Calculated properties

DD-RSH-CAM gives substitutional vanadium on the Zn site in Cs1 Te3 Tm1 Zn1 (Cmcm) (remark: 4f levels left out) a transition level above valence band (+1/0) of 0.38 eV, a transition level below conduction band (+1/0) of 2.08 eV, a transition level above valence band (0/-1) of 2.25 eV and a transition level below conduction band (0/-1) of 0.21 eV.
HSE06 hybrid DFT predicts that Va_O in M-YTaO4 (site 8f at 0.24 0.47 0.21) has a transition level above valence band (-1/-2) of 5.60 eV and a transition level below conduction band (-1/-2) of 0.12 eV.